ordered In0.2Al0.8Sb [Imm2] / MGGAC (remark: doubtful) / electron band mass: 0.31 mₑ
BaGe2Rh2(101) [I4/mmm], 7.9 Å film / GGA-PBEsol / electron work function: 4.0 eV
Bi6Sb4SeS [C2/m] / PET-OMat-S (machine-learned potential) / arithmetic mean of the Voigt and Reuss shear moduli: 16.04 GPa / Young's modulus (Voigt–Reuss–Hill average): 43.88 GPa / highest zone-center phonon frequency of the computed cell: 159.0 cm^-1 / νH: 0.368 / aggregate compressional wave velocity VP: 3.046 km/s / polycrystalline transverse sound velocity: 1.392 km/s
Br4Cs3In [I4/mmm] / HSE / calculated band-gap energy: 3.8 eV
CaF6Mn(010) [C2/m], 8.6 Å film / r²SCAN / electron affinity: 6.3 eV
Au4InPd, (100) surface slab, about 9 Å thick (on the ordered crystal's own axes), with Cu for the outermost Au / HSE / electron work function: 4.5 eV
CoCr2Se4(110) [C2/m], 10.2 Å film / HSE (remark: doubtful: it includes the strain energy of another functional's geometry) / surface energy γ: 0.7 J/m²
Ca2GaPt4Zn3 [P-4m2], neutral Zn-site vacancy (4-fold site), 30-atom cell / GGA-PBEsol / mean density of states in a window of roughly ±0.4 eV centred on EF: 0.332 states/eV per atom
Bi3SSb2 [C2/m] / r²SCAN / mean density of states in a window of roughly ±0.4 eV centred on EF: 0.456 states/eV per atom / arithmetic mean of the Voigt and Reuss shear moduli: 16.29 GPa / Young's modulus (Voigt–Reuss–Hill average): 44.72 GPa / νH: 0.373 / aggregate compressional wave velocity VP: 3.101 km/s / polycrystalline transverse sound velocity: 1.397 km/s
Ga5InP3Sb3 [P1], neutral Sb-site vacancy (site 3 of 3), 24-atom cell / r²SCAN / mean outward NN displacement Δr around the defect: -0.106 Å / maximum host-atom displacement: 0.703 Å
Ni7Pd3 [C2/m] / GGA-PBEsol / bulk elastic modulus: 217 GPa
Sc2GeS [R-3m] / GGA-PBEsol (remark: without LO-TO splitting) / highest phonon wavenumber at q = 0 (without LO–TO splitting): 304 cm^-1
ilmenite-type zinc metagermanate [R-3], Ag-on-Ge substitution, 1 in 8 / r²SCAN+D3(BJ) / calculated largest energy gap near the Fermi level: 1.595 eV / calculated energy gap between occupied and unoccupied states: 0.000 eV
SrFeO6I [P312] / GGA-PBEsol (remark: not the ground state) / elastic constant C44: 39.92 GPa / highest spin magnetic moment among all atomic sites: 3.889 μB / νH: 0.307 / aggregate compressional wave velocity VP: 5.535 km/s / polycrystalline transverse sound velocity: 2.919 km/s / Debye temperature from elastic constants: 404.5 K
Ga2SbZr5 [Fmmm], neutral Ga self-interstitial, 32-atom cell, from the pure elements / GGA-PBEsol / formation enthalpy: 1.2 eV
ordered In0.5Al0.5P0.75As0.25 [P3m1], neutral In-site vacancy (site 2 of 2), 32-atom cell / r²SCAN+D4 (remark: doubtful) / total magnetic moment per cell: 1.03 μB
MoRh2 [Pnma], Fe substituting for Rh (site 1 of 2), 1 in 16 / r²SCAN+rVV10 / mean density of states in a window of roughly ±0.4 eV centred on EF: 0.638 states/eV per atom
Al2N8Sn3Zn3 [P-4], Ge-on-Al substitution (site 2 of 2), 1 in 4 / LDA (remark: doubtful: it includes the strain energy of another functional's geometry) / substitutional energy: 2.6 eV
Al8Mo2Nb, (100) surface slab, about 14 Å thick (on the ordered crystal's own axes), with Cu for the outermost Al / rev-vdW-DF2 / electron work function: 4.7 eV
In2NOY6 [Fm-3m], neutral O-site vacancy, 40-atom cell, from the pure elements / LDA (remark: doubtful: it includes the strain energy of another functional's geometry) / formation enthalpy: 7.2 eV
Sr2MgBi2 [Cmc21] / HSE / V/N: 36 Å^3/atom
Mg2O7SrTi2 [Cm] / GGA-PBEsol (remark: doubtful) / electron band mass: 1.12 mₑ
Zr2MoFe3 [R-3m], Hf substituting for Zr, 1 in 12 / HSE (remark: doubtful: it includes the strain energy of another functional's geometry) / substitutional energy: 0.0 eV
AlGe2Pd7 [I4/mmm], Ga-on-Ge substitution, 1 in 6 / r²SCAN / length of lattice vector a: 4.005 Å / c-axis length: 19.44 Å / ⟨dNN⟩ (dopant site, 8-fold coordination): 2.517 Å / per-atom volume change ΔV/V0: -0.029 %